r2SCAN predicts that In on Si's site in zinc-blende GeSi (F-43m) (ordered model, charge -1) has a separation between the indium atom and each of its 4 nearest germanium atoms of 2.55 Å and an In–Ge stretching force constant for the 4 nearest Ge neighbors of 7.4 eV/Å².